Computed values

orthorhombic molybdic anhydride (No. 63), +1.2% uniaxial deformation along [001] by rev-vdW-DF2 -> unit-cell edge length a 3.763 Å, b lattice parameter 14.26 Å, cell length c 3.793 Å, volumetric mass density 4.697 g/cm³, average nearest-neighbor distance 1.805 Å, shortest center-to-vertex distance in the Mo coordination polyhedron 1.679 Å [lab value: unstrained MoO3 (molybdite, Pnma): density 4.71 g/cm³ (299 K, X-ray density)]
tetragonal PbGeO$_2$ (No. 129) by rev-vdW-DF2 -> calculated energy band gap 1.47 eV